Calculated properties

When Pt<sub>2</sub>Sn<sub>3</sub> (R-3c, No. 167) is calculated with r²SCAN, the formation enthalpy is -0.46 eV atom⁻¹.
We ran rVV10 on ZnSbI (Cmcm, No. 63) and found that its formation enthalpy is -0.46 eV atom⁻¹.
When Pd2Ni3PtSi4 (Amm2) is calculated with PET-OMat-S (machine-learned potential), the formation enthalpy is -0.50 eV atom⁻¹.
When Ti<sub>2</sub>VSi<sub>2</sub> (P4/mbm, No. 127) is calculated with LDA (remark: doubtful: it includes the strain energy of another functional's geometry), the formation enthalpy is -0.77 eV atom⁻¹.
When Nb<sub>2</sub>WGe<sub>2</sub> (P4/mbm, No. 127) is calculated with HSE06, the formation enthalpy is -0.29 eV atom⁻¹.
We ran MACE-MPA-0 (machine-learned potential) on CoPt<sub>3</sub> (I4/mmm, No. 139) and found that its formation enthalpy is -0.05 eV atom⁻¹.
We ran HSE06 on V<sub>8</sub>Pd (I4/mmm, No. 139) and found that its formation enthalpy is -0.13 eV atom⁻¹.
We ran r²SCAN on Y7CoIrTe2 (Cm) and found that its formation enthalpy is -0.85 eV atom⁻¹.
We ran PBEsol on trigonal Nb₆WCN₆ (P3m1) and found that its formation enthalpy is -1.14 eV atom⁻¹.
We ran r²SCAN on CaCo<sub>4</sub>In<sub>6</sub> (I-42m, No. 121) and found that its formation enthalpy is -0.09 eV atom⁻¹.
We ran HSE06 on TiNb4 (C2/m) (remark: doubtful: it includes the strain energy of another functional's geometry) and found that its formation enthalpy is 0.02 eV atom⁻¹.
When BaPtTe (P6<sub>3</sub>/mmc, No. 194) is calculated with SevenNet-l3i5 (machine-learned potential), the formation enthalpy is -1.16 eV atom⁻¹.